DFT results

* Cu2RhPt (I4/mmm), on the lattice of Ru2RhPt: r²SCAN bulk resistivity × MFP, basal plane 6.098 10⁻¹⁶ Ω m², ρ_0λ along c 8.851 10⁻¹⁶ Ω m²
* CsCl-type rhodium aluminide, uniaxial strain ∥ [111]: -1.5%: GGA-PBEsol bulk resistivity × MFP, basal plane 16.86 10⁻¹⁶ Ω m², ρ_0λ along c 17.30 10⁻¹⁶ Ω m², ΔE vs. the undeformed cell 3.035 meV atom⁻¹, uniaxial stress σ (positive in tension) -4.951 GPa
* silver (Fm-3m), biaxial ε_∥ = -2%, (001) plane: r²SCAN bulk resistivity × MFP, basal plane 8.463 10⁻¹⁶ Ω m², ρ_0λ along c 8.349 10⁻¹⁶ Ω m², half-trace of the in-plane stress tensor (compression negative) -1.577 GPa
* bcc lithium metal, +1.6% (001) biaxial strain, out-of-plane dimension fixed: rev-vdW-DF2 bulk resistivity × MFP, basal plane 9.660 10⁻¹⁶ Ω m², ρ_0λ along c 9.690 10⁻¹⁶ Ω m², ΔE vs. the undeformed cell 0.827 meV atom⁻¹, half-trace of the in-plane stress tensor (compression negative) 0.395 GPa
* ordered Ta0.5Nb0.5C (P-6m2): GGA-PBEsol bulk resistivity × MFP, basal plane 11.03 10⁻¹⁶ Ω m², ρ_0λ along c 5.779 10⁻¹⁶ Ω m²
* B2 ScAg (Pm-3m), under uniaxial strain of +3% in the [001] direction, other dimensions fixed: GGA-PBE bulk resistivity × MFP, basal plane 11.17 10⁻¹⁶ Ω m², ρ_0λ along c 10.36 10⁻¹⁶ Ω m², ΔE vs. the undeformed cell 4.540 meV atom⁻¹, uniaxial stress σ (positive in tension) 2.601 GPa
* RuRh (R-3m): r²SCAN bulk resistivity × MFP, basal plane 3.801 10⁻¹⁶ Ω m², ρ_0λ along c 4.798 10⁻¹⁶ Ω m²
* Cu2MoRu (P4/mmm), in the unit cell of Ti2MoRu: r²SCAN bulk resistivity × MFP, basal plane 6.459 10⁻¹⁶ Ω m², ρ_0λ along c 11.63 10⁻¹⁶ Ω m²